Computed values

Al (Fm-3m, No. 225), Ir_Al at the (111) intrinsic stacking fault, bulk site taken as the zero of energy
functional: PBEsol on rescaled r2SCAN geometries (VASP)
remark: not checked against measurements; a relaxation didn't converge; the reference site may not be converged
site energy at 1.2 Å from the fault center (hexagonal stacking): 0.097 eV
segregation energy in a cubic-stacked layer 3.5 Å from the fault centre: 0.135 eV
segregation energy in a cubic-stacked layer 5.8 Å from the fault centre: -0.084 eV

SiC (P6_3mc, No. 186), Li interstitial at SF(4,1) on (0001), 4H crystal, Zhdanov numbers ordered toward the Si face, Q = +1, vs. the same defect at its minimum-energy bulk position on the energetically favored side of the polar fault
functional: PBEsol on rescaled r2SCAN geometries (VASP)
remark: not checked against measurements; uncertain by about 0.005 eV from the potential step across the fault
E_site (0.9 Å from the fault midplane toward the anion face, neighbors: 4 C): 0.064 eV
E_site (3.5 Å from the fault midplane toward the anion face, neighbors: 4 C): 0.009 eV

GaAs (F-43m, No. 216), Sb substituting for As at an extrinsic stacking fault (ESF) on (111), net charge 0, measured from its energy on the bulk site
functional: PBEsol on rescaled r2SCAN geometries (VASP)
remark: not checked against measurements
E_seg (cubic stacking, 1.2 Å from the fault midplane toward the cation face): -0.009 eV
segregation energy E_seg (negative if favourable) in locally hexagonal stacking, 2.0 Å from the fault centre on the anion-face side: -0.015 eV

AlP (F-43m, No. 216), P vacancy at the (111) intrinsic stacking fault, charge state +1, relative to its bulk site on the lower-energy side of the polar fault
functional: r2SCAN (VASP)
remark: not checked against measurements; uncertain by about 0.005 eV from the potential step across the fault
segregation energy E_seg (negative if favourable) in locally hexagonal stacking, 0.4 Å from the fault centre on the anion-face side: 0.024 eV
site energy at 2.8 Å from the fault center toward the cation face (hexagonal stacking): 0.026 eV
relative energy of the site in a cubic-stacked layer 3.6 Å from the fault centre towards the anion-terminated face: 0.051 eV
E_seg (cubic stacking, 5.9 Å from the fault midplane toward the cation face): 0.014 eV
relative energy of the site in a cubic-stacked layer 9.9 Å from the fault centre towards the anion-terminated face: 0.068 eV

InP (F-43m), Al on In's site at the intrinsic stacking fault on (111), charge 0, relative to its site in the bulk
functional: HSE06 on r2SCAN geometries (VASP)
remark: not checked against measurements
site energy at 0.4 Å from the fault center toward the cation face (hexagonal stacking): 0.010 eV
segregation energy E_seg (negative if favourable) in locally hexagonal stacking, 3.0 Å from the fault centre on the anion-face side: 0.014 eV
E_seg (cubic stacking, 3.9 Å from the fault midplane toward the cation face): -0.004 eV

Ge (Fd-3m, No. 227), Cu in an interstitial site at the coherent twin boundary with (111) twin plane, charge state +1, relative to its most stable bulk site
functional: r2SCAN (VASP)
remark: not checked against measurements
site energy at 0.0 Å from the fault center with 6 Ge neighbors (lower of 2 distinct values): -0.043 eV
E_site at d = 0.0 Å from the fault center (next to 6 Ge, max. of 2 distinct values): 0.193 eV
relative energy of the site adjacent to 6 germanium atoms at a distance of 1.6 Å from the middle of the fault: -0.072 eV
relative energy of the site adjacent to 4 germanium atoms at a distance of 2.9 Å from the middle of the fault: 0.028 eV
relative energy of the site adjacent to 6 germanium atoms at a distance of 3.3 Å from the middle of the fault: -0.033 eV
relative energy of the site adjacent to 4 germanium atoms at a distance of 3.6 Å from the middle of the fault: 0.042 eV

Cu (Fm-3m, No. 225), Sn impurity on the (111) surface, unreconstructed Cu(557), A steps ({100} microfacets), 12.4 Å wide terraces, 1 Sn atom per 7.6 Å of step edge, with respect to Sn replacing a first-layer Cu atom in the middle of the terrace
functional: GGA-PBEsol
remark: not checked against measurements; sensitive to the k-mesh
relative energy of the solute on a step-edge Cu lattice site: -0.19 eV
site energy for substitution of a top-layer Cu atom at the foot of the step: 0.34 eV
site energy as a step-attached adatom (extra Cu atom referenced to the bulk): 0.05 eV
terrace adatom site energy E_site (bulk reference for the extra host Cu atom): 0.81 eV

Si (Fd-3m, No. 227), N substituting for Si at an extrinsic stacking fault (ESF) on (111), net charge +1, measured from its energy on the bulk site
functional: PBEsol on rescaled r2SCAN geometries (VASP)
remark: not checked against measurements
segregation energy in a cubic-stacked layer 1.2 Å from the fault centre: 0.039 eV
site energy at 2.0 Å from the fault center (hexagonal stacking): 0.011 eV
segregation energy in a cubic-stacked layer 5.1 Å from the fault centre: -0.001 eV